r2SCAN meta-GGA run on amorphous In-Ga oxide (In:Ga = 1:5), Ga atom (neighbours O at 1.81, 1.81, 1.82 and 1.96 Å; nearest metal Ga at 3.10 Å; 3.5 Å from the defect) at an O vacancy with one H 3.0 Å away (charge 0; as H on metal; the missing O was bonded to 3 Ga; the metals nearest to the vacant site are Ga at 1.6 Å, Ga at 1.8 Å, Ga at 2.2 Å, Ga at 3.5 Å and Ga at 3.5 Å) (remark: not checked against measurements; a learned potential made the glass; this method's Ga and In couplings were 30 to 70% too small in two measured radicals; the isotropic part lacks core polarization; this form is never the stable one in HSE06) finished: isotropic ⁶⁹Ga hyperfine coupling = 58.2 MHz, principal ⁶⁹Ga hyperfine value (smallest in size) = 54.1 MHz, principal ⁶⁹Ga hyperfine value (middle in size) = 54.5 MHz, principal ⁶⁹Ga hyperfine value (largest in size) = 66.0 MHz
r²SCAN+rVV10 run on wurtzite ZnO (0001) slab model (space group P63mc, 6 cation layers, no substrate), 2×2 cell, with 1 × (O²⁻ added on the positive face and O²⁻ taken off on the negative face) per 36 Å² cell (remark: not checked against measurements; unsure, as the film's gap is nearly or fully closed in r2SCAN+rVV10) finished: surface energy (mean of both faces) = 1.78 J/m², energy relative to the bulk wurtzite (P63mc) phase = 334.6 meV per cation, vacuum level at the polarization's positive face minus that at its negative face = 0.12 eV
ωB97X-D3(BJ) run on WO₂(CH₃O)Cl···CH₃OH precursor complex on the gas-phase protolysis pathway to WO₂(CH₃O)₂ + HCl, singlet finished: H-Cl distance (bond that the reaction forms) = 2.62 Å, H-Cl Mayer bond order (bond that the reaction forms) = 0.00
HSE06 (relaxed in HSE06) run on F_O defect in a-In-Ga-Zn-O with a cation ratio of In:Ga:Zn = 1:4:1, at an O site originally bonded to Ga at 1.82 Å, Ga at 1.83 Å, Zn at 2.02 Å (remark: a learned potential made the glass; not checked against measurements; one site in one model; one of its charges may have a lower form; the ion has left its site, so it's more like an interstitial near a neutral vacancy; it settled at another place or with other bonds; includes a lasting rearrangement of the glass) finished: transition level below conduction band (+1/-1) = -0.49 eV